Computed values

| formula | space group | system | functional | remark | highest phonon wavenumber at q = 0 (without LO–TO splitting) [cm^-1] |
|---|---|---|---|---|---|
| GaBi3Se6 | R3m, no. 160 | - | PET-OMAD-S+D3(BJ) (machine-learned potential) | without LO-TO splitting | 206 |
| ZnCuY2As2O2 | P-4m2, no. 115 | (110) biaxial strain, ε = +1.6% | MACE-MPA-0 (machine-learned potential) | without LO-TO splitting | 479 |
| Au2Nb3 | I4/mmm, no. 139 | (001) biaxial strain, ε = +2.4% | HSE06 | without LO-TO splitting | 252 |
| Sc2H2IBr3 | P3m1, no. 156 | - | rVV10 | without LO-TO splitting | 949 |
| Zn2HgCdTe4 | Cm, no. 8 | under uniaxial strain of +1% in the [100] direction | PET-OMat-S (machine-learned potential) | without LO-TO splitting | 163 |
| InGaF4 | C2/c, no. 15 | - | r2SCAN | without LO-TO splitting | 597 |
| Al3Ru2 | P-3m1, no. 164 | - | optPBE-vdW | without LO-TO splitting | 354 |
| LuYPAsO8 | I-4m2, no. 119 | lattice parameters set to YLuVAsO8 values | PBEsol | without LO-TO splitting | 990 |
| Co2STe | P-4m2 | - | PET-OMat-S (machine-learned potential) | without LO-TO splitting | 468 |
| AlIn4N2Sb3 | R3m, no. 160 | lattice parameters set to In4AlN2As3 values | SevenNet-l3i5 (machine-learned potential) | without LO-TO splitting | 695 |
| Mg2AgAlTe4 | I-42m | - | PBEsol | without LO-TO splitting | 304 |
| AlGa2La4 | R-3m, no. 166 | - | PBEsol | without LO-TO splitting | 207 |
| SnCuY3S7 | P63, no. 173 | (0001) biaxial strain, ε = +2% | r2SCAN | without LO-TO splitting | 395 |
| Mg2GeZnO4 | Pmm2, no. 25 | lattice parameters set to Mg2SnZnO4 values | r²SCAN+rVV10 | without LO-TO splitting | 578 |
| Ru8Ga | I4/mmm | - | SevenNet-l3i5 (machine-learned potential) | without LO-TO splitting | 222 |
| IrRh2 | Immm, no. 71 | - | PBEsol | without LO-TO splitting | 212 |